crystal & space group & method & result \\
\hline
Sn2VI6 & C2/m & r²SCAN+U+rVV10 & ΔH_f -0.59 eV/atom \\
LaNi4Si2 & I4/mcm & r2SCAN & average volume per atom 13.9 Å^3/atom \\
CsRbNpCl6 & P-31c & r²SCAN+U & net magnetization 0.33 Bohr magnetons per atom \\
LaMgCuGa2 & I-4m2 & r2SCAN & ρλ product along the least favorable axis 16.1 ×10⁻¹⁶ Ω m² \\
YVS3 & Pnma & r2SCAN & electric field gradient V_zz at Y -5.77 ×10²¹ V/m²; yttrium electric field gradient (EFG) asymmetry parameter 0.37; electric field gradient V_zz at V 5.57 ×10²¹ V/m²; vanadium electric field gradient (EFG) asymmetry parameter 0.85; V quadrupolar coupling magnitude 7.01 MHz; highest V NQR frequency 1.38 MHz \\
CaLaAgS3 & Cmcm & HSE06 & theoretical lowest direct bandgap 2.82 eV; theoretical E_g (with SOC) 2.63 eV \\
HfZr2Ni3PdAs4 & Pm & r2SCAN & 5d-projected electron count per Hf site in the occupied bands 3.1; occupied Hf 5d band centre relative to E_F -3.32 eV; 4d-projected electron count per Zr site in the occupied bands 3.2; occupied Zr 4d band centre relative to E_F -3.06 eV; 3d-projected electron count per Ni site in the occupied bands 8.9; occupied Ni 3d band centre relative to E_F -2.24 eV \\
C5H13KN2O9P2 & P-1 & r²SCAN+rVV10 & C24 4.4 GPa; C25 -0.4 GPa; C26 2.8 GPa; C34 -11.5 GPa; C35 -3.1 GPa; C36 -2.6 GPa \\
Ti6Co5 & Cmmm & r2SCAN & Ti 3d PDOS at E_F (states/eV/Ti atom) 0.84; Co 3d PDOS at E_F (states/eV/Co atom) 0.29 \\
Cd5(BO3)3F & Cm & r2SCAN & hole effective mass m_h* at 12° from the (100) normal 4.8 m0; effective hole mass along a direction tilted 12° from the c axis 14 m0; effective mass of holes in the b direction 25 m0 \\
CsK2Bi & Fm-3m & r²SCAN shifted to the HSE06 gap + spin-orbit coupling & long-wavelength index of refraction 2.87; high-frequency dielectric constant 8.26; optical constant n at 589 nm 3.35; photon energy at which the direct absorption coefficient reaches 1 μm⁻¹ 0.74 eV; theoretical absorption onset energy minus bandgap 0.10 eV; photon energy at which the direct absorption coefficient reaches 10 μm⁻¹ 1.58 eV \\
Ca2Ga7Al & P-4m2 & r2SCAN & DOS at E_F 0.20 per eV per atom \\
Ca3SnBr8 & R-3m & r²SCAN+rVV10 & shortest Ca–Br bond length 2.90 angstrom; shortest Sn–Br bond length 2.98 angstrom \\
XeNO3F & P21/c & r²SCAN+rVV10 & ratio of bulk modulus to shear modulus 1.94; longitudinal sound velocity v_L 2.71 km s⁻¹; v_t 1.50 km s⁻¹; mean sound speed 1.67 km s⁻¹; θ_Debye 198 K; lower limit of lattice thermal conductivity 0.50 W/(m·K) \\
La2MgAu3Sn4 & P-4m2 & r2SCAN & electric field gradient V_zz at La 6.16 ×10²¹ V/m²; lanthanum electric field gradient (EFG) asymmetry parameter 0.34; La quadrupolar coupling magnitude 30.7 MHz; highest La NQR frequency 6.49 MHz; electric field gradient V_zz at Mg -1.19 ×10²¹ V/m²; magnesium electric field gradient (EFG) asymmetry parameter 0.00 \\
YZr4Ru5 & P4/mmm & r2SCAN & volume-normalized absorption cross section of a small nanosphere in water (400–700 nm) 11 μm²/μm³; volume-normalized absorption cross section of a small nanosphere in water (700–1350 nm) 4.4 μm²/μm³ \\
TiTaCr & Amm2 & r2SCAN & ΔH_f 0.09 eV/atom \\
SrCaCdF6 & P-31c & r2SCAN & electron effective mass for density of states calculations 0.61 m0; N_c at room temperature 1.2e+19 cm⁻³; energy difference between the first and second conduction bands 1.09 eV; m_h 18 m0; density of states effective mass of holes 26 m0; effective valence band density of states (300 K) 3.3e+21 cm⁻³ \\
MgV4O4(PO4)4 & P-1 & r²SCAN+U & T_Curie 5.3 K; mean-field transition temperature T_MF 7.5 K; paramagnetic Curie temperature θ_p 7.5 K; energy width of the spin-wave spectrum 6.8 meV; spin-wave stiffness constant D 18 meV Å²; exchange stiffness A 0.04 pJ/m \\
NaTl2SbO6 & R3 & HSE06 & theoretical lowest direct bandgap 1.75 eV; theoretical E_g (with SOC) 1.71 eV; theoretical lowest direct bandgap including spin-orbit interaction 1.72 eV \\
HfN & P63/mmc & r2SCAN & volume-normalized absorption cross section of a small nanosphere in water (400–700 nm) 22 μm²/μm³; volume-normalized absorption cross section of a small nanosphere in water (700–1350 nm) 7.3 μm²/μm³ \\
LiAgPd2F8 & Cmmm & HSE06 & largest magnitude of the magnetisation integrated over one Pd-centred atomic sphere 0.64 Bohr magnetons \\
ScAu2Zn3 & P6/mmm & r2SCAN & hyperbolic bandwidth 0.00 eV; mean interband ε″ (800–2500 nm) 52 \\
V5WMo2 & Pbam & r2SCAN & volume-normalized absorption cross section of a small nanosphere in water (400–700 nm) 9.4 μm²/μm³; volume-normalized absorption cross section of a small nanosphere in water (700–1350 nm) 3.0 μm²/μm³ \\